First-principles data

Crystal  System  Method  Remark  Result
non-crystalline SiBCN with 8 atom % H (represented by Si$_{28}$B$_{24}$N$_{54}$C$_{8}$H$_{10}$)  one Ar atom  r2SCAN on r2SCAN+rVV10 geometries  not checked against measurements; the glass is a bond-switching model; in some cells counted from a lower form of the glass  energy of solution at the energetically preferred site (w.r.t. the free gas, negative means bound, median of 5 model cells) -0.05 eV
amorphous-phase HfSiO$_{4}$  one He atom  r2SCAN+rVV10  not checked against measurements; a learned potential made the glass  energy of solution at the energetically preferred site (w.r.t. the free gas, negative means bound, median of 5 model cells) -0.05 eV; E$_{sol}$ + ΔZPE (lowest-energy site, free-gas reference, negative if bound, median of 5 cells) -0.04 eV
hydrogenated amorphous silicon, with 10% H (modelled as H12Si108)  one triplet O2 molecule  rev-vdW-DF2 on r2SCAN+rVV10 geometries  not checked against measurements; a learned potential made the glass; the search can miss sites where the gas takes an electron or reacts; for the intact gas, which may also react with the glass; in some cells the gas is partly an ion, which semilocal DFT favours, or some of the gas's spin passes to the glass, or another electronic state may be lower  energy of solution at the energetically preferred site (w.r.t. the free gas, negative means bound, median of 5 model cells) -0.24 eV
amorphous-phase Si$_{4}$O$_{5}$N$_{2}$  one N2 molecule  r2SCAN on r2SCAN+rVV10 geometries  not checked against measurements; a learned potential made the glass  energy of solution at the energetically preferred site (w.r.t. the free gas, negative means bound, median of 5 model cells) 0.18 eV
low-density amorphous form of SiO$_{2}$  one H2O molecule  PBE0-D3(BJ) on r2SCAN+rVV10 geometries  not checked against measurements; the glass is a bond-switching model  energy of solution at the energetically preferred site (w.r.t. the free gas, negative means bound, median of 5 model cells) -0.44 eV
CH$_{2}$-bridged OSG (SiCOH) with CH$_{2}$ at 25% of the bridging sites (modeled as Si$_{32}$C$_{16}$O$_{48}$H$_{32}$)  one Cl2 molecule  PBE0-D3(BJ) on r2SCAN+rVV10 geometries  not checked against measurements; the glass is a bond-switching model; for the intact gas, which may also react with the glass  energy of solution at the energetically preferred site (w.r.t. the free gas, negative means bound, median of 5 model cells) -0.50 eV
hydrogenated amorphous carbon (a-C:H) with 36% H (modelled as C96H54)  one CO molecule  r2SCAN on r2SCAN+rVV10 geometries  not checked against measurements; the glass is a bond-switching model; for the intact gas, which may also react with the glass  energy of solution at the energetically preferred site (w.r.t. the free gas, negative means bound, median of 5 model cells) -0.06 eV
hydrogenated amorphous silicon carbide (SiC:H) with 42% H (modelled as Si40C44H60)  one Cl2 molecule  r2SCAN on r2SCAN+rVV10 geometries  not checked against measurements; the glass is a bond-switching model; for the intact gas, which may also react with the glass  energy of solution at the energetically preferred site (w.r.t. the free gas, negative means bound, median of 3 model cells) 0.22 eV
porous methylated silica glass (SiCOH) containing two CH3 groups per three Si (modeled by Si$_{27}$C$_{18}$O$_{45}$H$_{54}$)  one H2O molecule  PBE0-D3(BJ) on r2SCAN+rVV10 geometries  not checked against measurements; the glass is a bond-switching model  energy of solution at the energetically preferred site (w.r.t. the free gas, negative means bound, median of 5 model cells) -0.44 eV
fluorinated silica glass (SiOF) at 7 at.% F (simulated as Si$_{36}$F$_{8}$O$_{68}$)  one Kr atom  r2SCAN+rVV10  not checked against measurements; the glass is a bond-switching model  energy of solution at the energetically preferred site (w.r.t. the free gas, negative means bound, median of 5 model cells) -0.28 eV; E$_{sol}$ + ΔZPE (lowest-energy site, free-gas reference, negative if bound, median of 5 cells) -0.27 eV
hydrogenated amorphous SiCN with 39 atomic percent hydrogen (simulated as Si$_{36}$N$_{22}$C$_{28}$H$_{54}$)  one NO molecule  r2SCAN+rVV10  not checked against measurements; the glass is a bond-switching model; the search can miss sites where the gas takes an electron or reacts  energy of solution at the energetically preferred site (w.r.t. the free gas, negative means bound, median of 5 model cells) -0.30 eV; E$_{sol}$ + ΔZPE (lowest-energy site, free-gas reference, negative if bound, median of 5 cells) -0.28 eV
amorphous-phase Si$_{2}$N$_{2}$O  one Kr atom  r2SCAN+rVV10  not checked against measurements; a learned potential made the glass; in some cells counted from a lower form of the glass  energy of solution at the energetically preferred site (w.r.t. the free gas, negative means bound, median of 5 model cells) 0.60 eV; E$_{sol}$ + ΔZPE (lowest-energy site, free-gas reference, negative if bound, median of 5 cells) 0.62 eV
hydrogenated amorphous SiCN with 21 atomic percent hydrogen (simulated as Si$_{46}$N$_{32}$C$_{26}$H$_{28}$)  one CH4 molecule  rev-vdW-DF2 on r2SCAN+rVV10 geometries  not checked against measurements; the glass is a bond-switching model; for the intact gas, which may also react with the glass; in some cells counted from a lower form of the glass  energy of solution at the energetically preferred site (w.r.t. the free gas, negative means bound, median of 5 model cells) -0.29 eV
amorphous SiN:H containing 20 at.% hydrogen (modeled as Si$_{44}$N$_{62}$H$_{26}$)  one H2O molecule  PBE0-D3(BJ) on r2SCAN+rVV10 geometries  not checked against measurements; the glass is a bond-switching model; for the intact gas, which may also react with the glass  energy of solution at the energetically preferred site (w.r.t. the free gas, negative means bound, median of 5 model cells) -0.66 eV
amorphous-phase Si$_{3}$N$_{4}$  one He atom  r2SCAN on r2SCAN+rVV10 geometries  not checked against measurements; a learned potential made the glass  energy of solution at the energetically preferred site (w.r.t. the free gas, negative means bound, median of 5 model cells) 0.17 eV
B- and P-doped silica glass with B:P:Si = 3:2:14 (simulated as Si$_{28}$B$_{6}$P$_{4}$O$_{75}$)  one Xe atom  rev-vdW-DF2 on r2SCAN+rVV10 geometries  not checked against measurements; the glass is a bond-switching model  energy of solution at the energetically preferred site (w.r.t. the free gas, negative means bound, median of 5 model cells) -0.04 eV